First-principles data

C on Si's site next to N on Si's site in diamond cubic Si (Fd-3m) (charge 0, spin 1/2, about C3v symmetry, nucleus: C with 3 Si at 1.90 Å, part of the defect and with the most spin) was studied in PBEsol on HSE06 geometries (remark: sensitive to the k-mesh), where its integrated spin magnetization in the atom's Voronoi volume equals 0.174 electrons. The carbon self-interstitial (C_i) in 4H-silicon carbide (4H polytype, charge -1, spin 1/2, about Cs symmetry, nucleus: Si with 4 C at 1.78 to 1.90 Å, 2.53 Å from the atom with the most spin, mean of 2 alike) was studied in HSE06, where its integrated spin magnetization in the atom's Voronoi volume equals 0.035 electrons, its integrated s spin density inside the atomic PAW sphere equals 0.011 electrons, its p-projected spin magnetization within the atom's PAW sphere equals 0.018 electrons and its d-orbital spin population in the atom's PAW sphere equals 0.007 electrons.